PBEsol run on ordered Sc0.5Al0.25Ga0.25N [#47] finished: minimum optical phonon frequency ω_min at the Γ point (imaginary modes negative) = 59.63 cm-1
r²SCAN+D3(BJ) run on GeSnS2Se2 [P3m1] finished: average volume per atom = 23 Å^3/atom
GFN1-xTB (tight binding) run on ordered Si0.5Sn0.5 [#69] (remark: doubtful: it relaxed to a cell whose proportions differ from the given one's by over 8%; without LO-TO splitting) finished: top zone-centre optical mode = 496 cm-1
PBEsol run on ordered NbAs0.25P0.75 [#8] finished: density ρ = 7.031 g cm⁻³, average nearest-neighbor distance = 2.528 angstrom
PBEsol run on In2GaN3 [#156] finished: bulk modulus = 146 GPa
PBE+D3(BJ) run on Na5NF2 [#123], at 12 GPa finished: average volume per atom = 13 Å^3/atom
PBEsol run on beta-GaAlO3, +1.6% uniaxial deformation along [100] (remark: doubtful) finished: harmonic mean of the directional hole effective masses = 4.354 m_0
PET-OMat-S (machine-learned potential) run on In2GaAsSb2 [#156], -1% uniaxial deformation along [1-100] finished: minimum optical phonon frequency ω_min at the Γ point (imaginary modes negative) = 31.81 cm-1
PBE0@PBE run on ordered Ge0.75Si0.25O2 [#3], (001) in-plane biaxial strain of -0.5% finished: computed Eg = 5.3 eV
LDA run on NbW3S8 [Pmm2] finished: average DOS within approximately ±0.4 eV of the Fermi level = 0.230 states/eV per atom
PBEsol run on CeOS [F-43m] (remark: without LO-TO splitting) finished: top zone-centre optical mode = 325 cm-1
PBEsol run on yttrium monoaluminate [#160] (remark: without LO-TO splitting) finished: top zone-centre optical mode = 674 cm-1
vdW-DF-cx run on ordered Ge0.25Si0.75O2 [#47], (001) in-plane biaxial strain of +0.8% finished: electron effective mass = 0.40 m_0
PBE run on Mg3MnTe4 [#115] finished: magnetization M = 0.0 μ_B/atom
SevenNet-0 (machine-learned potential) run on Ba2ZrNbO6 [#123] finished: single-crystal elastic constant C44 = 62.65 GPa, Poisson's ratio (Voigt–Reuss–Hill average) = 0.289, aggregate compressional wave velocity VP = 6.314 km s⁻¹, S-wave velocity of the polycrystalline material = 3.437 km s⁻¹, elastic-constant Debye temperature TD = 464.1 K
PBEsol run on OsAl2 [I4/mmm], +0.8% biaxial strain in the (001) plane (remark: without LO-TO splitting) finished: top zone-centre optical mode = 464 cm-1